First-principles data

crystal	space group	case	theory	remark	result
tetragonal Mg5Y3	#139	-	DFT-r2SCAN	-	calculated band gap 0.00 eV
trigonal AlCd	#164	2/2 SL	DFT-HSE06	-	atomic volume 20.0 Å3/atom
monoclinic nickel metaphosphate	#12	-	vdW-DF	-	calculated band gap 1.54 eV
trigonal NiIr2	#164	-	DFT-r2SCAN	-	atomic volume 13.2 Å3/atom
CoCu8	I4/mmm	-	r2SCAN+rVV10	-	DOS within ~0.2 eV of E_F 0.335 states/eV per atom; spin polarisation in the vicinity of the Fermi level -9.41 %; largest single-site spin moment (m_max) 1.849 μB
orthorhombic Mn3Co	#47	-	MEAM (force field)	-	lowest zone-center optical phonon frequency (negative if imaginary) 111.3 cm-1
Cs4Li4Te3S	I4mm	-	DFT-PBEsol	-	Debye temperature from elastic wave velocities 161.7 K
orthorhombic Rb2V2BrCl5	#38	-	PBEsol+DMFT	not the ground state	maximum PM-phase persistent d-shell moment 2.914 μB; instantaneous d-shell moment (maximum over sites) 3.007 μB
tetragonal Pd7In	#139	-	DFT-r2SCAN	-	lowest zone-center optical phonon frequency (negative if imaginary) 94.38 cm-1
monoclinic Na2CdSiSe2Te2	#5	-	DFT-r2SCAN	-	atomic volume 28.4 Å3/atom
AcSCl	F-43m	-1% biaxial strain in the (111) plane	DFT-PBEsol	-	atomic volume 27.8 Å3/atom
monoclinic BaSr5SSe3Te2	#8	[100] axis strained uniaxially by -1.6%	r2SCAN+D4	-	calculated minimum direct band gap 2.324 eV